Compound & Symmetry & System & Method & Result & measured \\
\hline
HfW4C5 & R-3m & - & PET-OMat-S (machine-learned potential) & min. optical phonon freq. at Γ (imag. as negative) 62.49 cm-1 & - \\
MgZn3O4 & Cm & +2.4% biaxial strain in the (100) plane, other dimensions held & rigid-ion Morse (force field) & min. optical phonon freq. at Γ (imag. as negative) 120.7 cm-1 & - \\
MoPt2-type VPt2 & Immm & - & DFT (r2SCAN) & min. optical phonon freq. at Γ (imag. as negative) 107.5 cm-1 & - \\
SiGe & P3m1 & +1.6% biaxial strain in the (0001) plane, other dimensions held & Tersoff (force field) & min. optical phonon freq. at Γ (imag. as negative) 77.39 cm-1 & - \\
α-LiFeO2-type LiInO2 & - & biaxially strained by -2.4% in the (001) plane & DFT (PBEsol) & min. optical phonon freq. at Γ (imag. as negative) 124.0 cm-1; average electronic part of the relative permittivity 4.264; direction-averaged n(0) 2.065; optical birefringence (extraordinary minus ordinary) 0.017 & - \\
Sb2Te3 & #166 & uniaxially strained by -1.5% along [11-20] & PET-OMAD-S+D3(BJ) (machine-learned potential) & min. optical phonon freq. at Γ (imag. as negative) 56.92 cm-1 & - \\
Sc2InAlN4 & #47 & at 20 GPa & DFT (PBEsol) & min. optical phonon freq. at Γ (imag. as negative) 136.1 cm-1 & - \\
elpasolite Cs2LiYCl6 & - & - & DFT (PBEsol) & min. optical phonon freq. at Γ (imag. as negative) 42.44 cm-1; average electronic part of the relative permittivity 3.073; direction-averaged n(0) 1.753; optical birefringence (extraordinary minus ordinary) 0.000 & refractive index 1.81 (at 305 nm) \\
MgCdTe2 & #115 & - & PET-OMat-S (machine-learned potential) & min. optical phonon freq. at Γ (imag. as negative) 43.67 cm-1 & - \\
InGa3TeSe3 & #156 & +2.4% shear, axes [1-100] and [11-20] & PBE+D3(BJ) & min. optical phonon freq. at Γ (imag. as negative) 19.09 cm-1 & - \\
Hg3SSeTe & #156 & - & PET-MAD-S 1.6 (machine-learned potential) & min. optical phonon freq. at Γ (imag. as negative) 17.52 cm-1 & - \\
MgZnO2 & P3m1 & - & DFT (PBE) & min. optical phonon freq. at Γ (imag. as negative) 128.5 cm-1; average electronic part of the relative permittivity 3.767; direction-averaged n(0) 1.941 & - \\
Co3NiAl4 & #146 & - & PET-OMat-S (machine-learned potential) & min. optical phonon freq. at Γ (imag. as negative) 133.7 cm-1 & - \\
α-SnO & #129 & (001) biaxial strain, ε∥ = +2%, ε⊥ = 0 & DFT-LDA & min. optical phonon freq. at Γ (imag. as negative) 108.1 cm-1 & - \\
Ba2CaTeO6 & #225 & at 3 GPa & DFT (PBE) & min. optical phonon freq. at Γ (imag. as negative) -55.06 cm-1; average electronic part of the relative permittivity 3.978 & - \\
BeSeO4 & #82 & - & DFT (PBEsol) & min. optical phonon freq. at Γ (imag. as negative) 166.9 cm-1; average electronic part of the relative permittivity 2.793; direction-averaged n(0) 1.671; optical birefringence (extraordinary minus ordinary) 0.028 & BeSeO4 (phase not stated): refractive index 1.542 (at 589 nm, only one index listed) \\
MoTe2 & - & 2D form & DFT (r2SCAN) & min. optical phonon freq. at Γ (imag. as negative) 117.4 cm-1 & - \\
GaAlAsSb & R3m & -2% biaxial strain in the (0001) plane & DFT (PBE) & min. optical phonon freq. at Γ (imag. as negative) 50.53 cm-1 & - \\
InGaAl2P4 & #156 & - & PET-OMat-S (machine-learned potential) & min. optical phonon freq. at Γ (imag. as negative) 54.86 cm-1 & - \\
alpha-Mg & - & - & DFT (r2SCAN) & min. optical phonon freq. at Γ (imag. as negative) 137.1 cm-1 & - \\
HfGeSi2O8 & #35 & - & DFT (PBEsol) & min. optical phonon freq. at Γ (imag. as negative) 63.47 cm-1 & - \\
InAlN2 & Cm & - & DFT (PBEsol) & min. optical phonon freq. at Γ (imag. as negative) 91.27 cm-1 & - \\
Ge2SSe & #166 & - & SevenNet-0 (machine-learned potential) & min. optical phonon freq. at Γ (imag. as negative) -152.0 cm-1 & - \\
Fe2PtNi & #47 & - & DFT (PBEsol) & min. optical phonon freq. at Γ (imag. as negative) 120.5 cm-1 & - \\